First-principles data

r2SCAN meta-GGA gives the point defect Al_{Sn} in SrLa2SnO6 (P2_1/c) (1 in 4) a substitution energy of -1.25 eV.
DFT-LDA predicts that the neutral point defect Ga_{Zr} (site 3 of 4) in Zr8Ga4CN3 (P-3m1) (48-atom cell) has a D(E) averaged from about 0.4 eV below to about 0.4 eV above E_F of 0.358 states/eV per atom.
GGA-PBEsol predicts that HfMn4Al (F-43m) has a D(E) averaged from about 0.4 eV below to about 0.4 eV above E_F of 1.264 states/eV per atom and a spin polarisation near the Fermi level of 9.87 %.
r2SCAN meta-GGA gives the (100) surface of Sc2S (P4/nmm) (10.8 Å film) a D(E) averaged from about 0.2 eV below to about 0.2 eV above E_F of 0.756 states/eV per atom.
r2SCAN meta-GGA gives Ni substituting for Al (13-fold site) in LaIr2PdAl4 (R-3m) (1 in 16) a D(E) averaged from about 0.4 eV below to about 0.4 eV above E_F of 0.415 states/eV per atom.
DFT-LDA predicts that Sc2Ga3AlN6 (Cmmm) has a theoretical E_g of 0.28 eV.
r2SCAN+SOC predicts that the neutral point defect V_{C} in dizirconium carbide (P-3m1) (27-atom cell) has a D(E) averaged from about 0.4 eV below to about 0.4 eV above E_F of 0.794 states/eV per atom.
EV93 gives the (101) surface of Zr4CuGa (P4/mcc) (8.1 Å film) a vacuum work function of 3.06 eV.
PBEsol+SOC predicts that Y4Zn3Ga (R-3m) has a D(E) averaged from about 0.4 eV below to about 0.4 eV above E_F of 0.821 states/eV per atom.
GGA-PBEsol gives La2Rh3Hg (R-3m) a V/N of 19.5 Å³ per atom.
rVV10 gives a sheet of ZrSn3Se8 (P2/m) (1 layer) a cleavage energy E_cl of 0.38 J/m².
GGA-PBEsol predicts that Al substituting for Zn (site 2 of 5) in Cd2Zn5Te7 (P1) (1 in 10) has a theoretical max. energy gap near E_F of 0.932 eV and a theoretical E_gap (HOMO-LUMO) of 0.000 eV.
MS-PBEl predicts that ZrV3C4 (R-3m) has a D(E) averaged from about 0.4 eV below to about 0.4 eV above E_F of 0.462 states/eV per atom.
GGA-PBEsol gives InGaBSb3 (Imm2) a bulk modulus K of 59 GPa.
HSE06 hybrid DFT gives a neutral Ti vacancy in NbTi2C3 (P-3m1) (24-atom cell, from the pure elements) (remark: doubtful: it includes the strain energy of another functional's geometry) an E_form of 8.66 eV.
r2SCAN meta-GGA predicts that As substituting for Pt in Pt2In3 (P-3m1) (1 in 12) has an a-axis lattice constant of 4.558 Å, a c of 5.702 Å, a mean distance between the dopant and its 11 nearest neighbours of 3.147 Å and a volumetric strain based on volume per atom of 1.984 %.
BEEF-vdW gives the point defect Co_{Ni} in RuPtNi2Si8 (P-1) (1 in 6) a D(E) averaged from about 0.4 eV below to about 0.4 eV above E_F of 0.247 states/eV per atom.
HSE06 hybrid DFT predicts that the point defect Cd_{Li} in LiNbO3-type lithium tantalate (1 in 8) (remark: doubtful: it includes the strain energy of another functional's geometry) has a substitution energy of 4.61 eV.
HSE06 hybrid DFT predicts that TaRuRh2 (P4/mmm) has a D(E) averaged from about 0.4 eV below to about 0.4 eV above E_F of 0.496 states/eV per atom.
MS-PBEl gives Ca2AgIn5 (I4/mmm) a D(E) averaged from about 0.4 eV below to about 0.4 eV above E_F of 0.454 states/eV per atom.
r2SCAN meta-GGA predicts that Ce2In (P6_3/mmc) has a net spin moment of 0.97 μB per atom.
HISS gives the neutral point defect H_{i} in MgLa2Sn8 (P4/mmm) (33-atom cell) a D(E) averaged from about 0.4 eV below to about 0.4 eV above E_F of 0.419 states/eV per atom.
r2SCAN meta-GGA predicts that Ba2HgP2 (Cmc2_1) has an average electron effective mass of 0.22 mₑ.
r2SCAN meta-GGA gives the neutral point defect V_{Te} (next to 4 Hg) in CdHg3S2Te2 (Amm2) (32-atom cell) a mean outward relaxation of the nearest neighbours around the defect of -0.109 Å and a displacement d_max of the most displaced host atom of 0.842 Å.